With r2SCAN+rVV10, we obtain for a free-standing (100) film of 8 cation layers cut from tetragonal (P42/nmc) ZrO2 (indexed on a 3.6 × 3.6 × 5.2 Å cell, with 1 NH3 taken up on each face per 37 Å² cell) (remark: not checked against measurements; it may have no barrier to the lower form; only metastable) an E − E_min (E_min: lowest energy found for this film) of 41 meV per cation.
With r2SCAN+rVV10, we obtain for a free-standing (-111) film of 2 cation layers cut from monoclinic (P21/c) HfO2 (with 4 × (O replaced by 2 F) on each face per 44 Å² cell) (remark: not checked against measurements; it may have no barrier to the lower form; only metastable) an E − E_min (E_min: lowest energy found for this film) of 64 meV per cation.